With r2SCAN, we obtain for Fe3SnGe in R-3m a ratio of absorption cross-section to particle volume for a small sphere suspended in water at wavelengths of 400 to 700 nm of 18 μm²/μm³ and a ratio of absorption cross-section to particle volume for a small sphere suspended in water at wavelengths of 700 to 1350 nm of 4.6 μm²/μm³.
With r2SCAN, we obtain for LaPd2AsP in P4/nmm, tetragonal a ratio of absorption cross-section to particle volume for a small sphere suspended in water at wavelengths of 400 to 700 nm of 18 μm²/μm³ and a ratio of absorption cross-section to particle volume for a small sphere suspended in water at wavelengths of 700 to 1350 nm of 8.4 μm²/μm³.